ScSeF (C2/m) (+0.75% biaxial strain in the (001) plane) was studied in MACE-MPA-0+D3(BJ) (machine-learned potential), where its strain-induced change in total energy equals 0.824 meV atom⁻¹ and its half-trace of the in-plane stress tensor (compression negative) equals 0.971 GPa.
monoclinic ordered K<sub>0.5</sub>Na<sub>0.5</sub>NbO<sub>3</sub> (#6) (-2.25% isotropic strain within the (001) plane) was studied in DFT (r2SCAN), where its strain-induced change in total energy equals 8.352 meV atom⁻¹ and its half-trace of the in-plane stress tensor (compression negative) equals -4.492 GPa.